Within r²SCAN+rVV10 shifted to the HSE06 gap, MgMn3Te4 in P-4m2 is found to have a direct absorption onset at α = 1 μm⁻¹ of 3.20 eV, a calculated onset–gap separation (E_onset − E_gap) of 0.24 eV, a direct absorption onset at α = 10 μm⁻¹ of 3.36 eV, a direct absorption coefficient at 589 nm of 0.00 per μm and a limiting efficiency of a 0.5-micrometre-thick solar cell based on the direct absorption spectrum of 2.9 %.
ZnBeS2 in P3m1 was studied in DFT (r2SCAN), where its splitting of the top two valence bands equals 0.00 eV.